First-principles data

crystal	case	theory	remark	ionic polarization P_ion (nominal charges) [μC cm⁻²]
rutile-structured TiO2 with Ti-site co-substitution of 1 Ga and 1 P per 8-f.u. supercell	lowest arrangement found, stress-free, space group P1, the ideal rutile cell's axes a ≤ b	PBEsol	not checked against measurements; functionals give different space groups; the cell is polar, so this may be a frozen ferroelectric's response; undoped rutile TiO2 comes out much too soft; includes local shifts around the defects	16.0
RP-phase Sr2TiO4	(001) film at +2% biaxial strain, space group Fmm2, the ideal Ruddlesden-Popper cell's axes a ≤ b	PBEsol	not checked against measurements; functionals disagree on whether it's polar; the cell is polar, so this may be a frozen ferroelectric's response	7.4
RP-phase Ca3Ti2O7	(001) film at +2% biaxial strain, space group Cmc21, the ideal Ruddlesden-Popper cell's axes a ≤ b	r2SCAN+rVV10	not checked against measurements; the cell is polar, so this may be a frozen ferroelectric's response	21.2
rutile-phase TiO2 with 1 substitutional Ge on the Ti sublattice per 8-formula-unit supercell	(101) film clamped to the lattice of SnO2, space group P1, the ideal rutile cell's axes	PBEsol	not checked against measurements; the cell is polar, so this may be a frozen ferroelectric's response; undoped rutile TiO2 comes out much too soft; includes local shifts around the defects	23.6
rutile TiO2 with 2 Al for Ti and 1 O vacancy in 16 formula units	lowest arrangement found, (001) film at +2% biaxial strain, space group Cm, the ideal rutile cell's axes a ≤ b	LDA	not checked against measurements; the rutile cell can't hold a distortion that may lower it; the cell is polar, so this may be a frozen ferroelectric's response; undoped rutile TiO2 comes out much too soft; includes local shifts around the defects	8.2
perovskite-phase SrTiO3 with Ba occupying 7 of the Sr sites in 8 formula units	one quasi-random cell, stress-free, space group R3m, pseudocubic axes a ≤ b ≤ c	r2SCAN+rVV10	not checked against measurements; the cell is polar, so this may be a frozen ferroelectric's response; omits the quantum motion that keeps real SrTiO3 non-polar; includes local shifts around the defects	22.3
perovskite-phase SrTiO3 with Ba occupying 1 of the Sr sites in 4 formula units	(111) film at +2% biaxial strain, space group Pm, pseudocubic axes a ≤ b ≤ c	r2SCAN+rVV10	not checked against measurements; for one orientation of the dopants; the cell is polar, so this may be a frozen ferroelectric's response; omits the quantum motion that keeps real SrTiO3 non-polar; includes local shifts around the defects	24.0
anatase TiO2:In,Sb (1 In and 1 Sb at Ti sites, 8-formula-unit cell)	lowest arrangement found, stress-free, space group P1, the ideal anatase cell's axes a ≤ b	PBEsol	not checked against measurements; the cell is polar, so this may be a frozen ferroelectric's response; includes local shifts around the defects	3.9